DFT results

ordered Hf₀.₅Ti₀.₅O₂ in I4̄m2, (100) surface, 3.9 Å film by PW91 -> calculated band gap 3.68 eV [measured: Hf0.5Ti0.5O2 (orthorhombic, Pbcn): optical gap 3.42 eV (nanostructure, nanocrystalline sputtered film, allowed indirect transition, optical transmission)]